DFT results

According to r2SCAN+rVV10, a Cu atom (in C10H14CuO4; bonded to 2 O and C, and to 3 Cu of the surface) of the adsorbed product of the step Cu(acac)2 → Cu(acac)* + acac* on clean Cu(111) (at a coverage of 1.14/nm²) (remark: the product may have lower forms) has a smallest bond length d(Cu–O) of 2.06 Å, a longest Cu–O bond length of 2.08 Å, a Cu–C bond length of 2.15 Å, a shortest bond length Cu-Cu (to the surface) of 2.38 Å, a longest bond length Cu-Cu (to the surface) of 2.54 Å and a height h above the top non-H atom of the adsorbate-free slab of 1.9 Å.